Computed values

- YTi4Cu3O12 (Im-3), +1.6% uniaxial strain along [111]: GGA-PBEsol electronic DOS in a window of about ±0.4 eV centered on the Fermi energy 0.211 states/eV per atom, highest spin moment of any atom 0.427 μB
- C₆CrTa₃V₂ (#12), +2.4% biaxial strain in the (100) plane: GGA-PBE electronic DOS in a window of about ±0.4 eV centered on the Fermi energy 0.460 states/eV per atom, electron spin polarization in an energy window around E_F 9.78 %, highest spin moment of any atom 1.756 μB